* gadolinium magnesium aluminum sulfide Gd3MgAlS7 in P63: r²SCAN electron mass (along c) 46 m_e
* CsMn5S8 in P1: r²SCAN electron mass (at 7° from [011]) 0.51 m_e, electron mass (at 33° from [110]) 2.1 m_e, electron mass (at 25° from [1−11]) 4.4 m_e
* calcium lanthanum plutonium nitride Ca3La2PuN6 in C2/m: r²SCAN electron mass (along b) 5.7 m_e, electron mass (along a) 5.8 m_e
* Rb2SnTeS2 in C2/m: r2SCAN+rVV10 electron mass (at 9° from [10−1]) 0.49 m_e, electron mass (along b) 0.63 m_e, electron mass (at 12° from [101]) 1.0 m_e
* potassium thallium fluoride K5TlF8 in I-4: r²SCAN electron mass (in the ab plane) 1.1 m_e, electron mass (along c) 1.2 m_e
* CaZnO2 in Pna21: r²SCAN electron mass (along a) 0.36 m_e, electron mass (along b) 0.40 m_e, electron mass (along c) 0.40 m_e
* Ba2Te3O8 in C2/c: r2SCAN+rVV10 electron mass (at 4° from a) 1.8 m_e, electron mass (along b) 2.8 m_e, electron mass (at 4° from the normal to the ab plane) 13 m_e
* magnesium indium chromium oxide MgInCrO4 in P4122: r2SCAN+U electron mass (in the ab plane) 0.39 m_e, electron mass (along c) 0.42 m_e
* mercury hydroxyfluoride in P212121: r²SCAN electron mass (along c) 0.43 m_e, electron mass (along a) 0.61 m_e, electron mass (along b) 0.78 m_e
* potassium tin selenide K2Sn2Se5 in C2/c: r2SCAN+rVV10 electron mass (along c) 0.23 m_e, electron mass (normal to the bc plane) 0.95 m_e, electron mass (along b) 1.8 m_e
* LiCo(CO3)(PO4) in P21: r2SCAN+U electron mass (along b) 0.44 m_e, electron mass (at 3° from a) 11 m_e
* magnesium zinc telluride MgZnTe2 in Cm: r2SCAN+rVV10 electron mass (along b) 0.17 m_e, electron mass (at 14° from a) 0.18 m_e, electron mass (at 14° from the normal to the ab plane) 0.25 m_e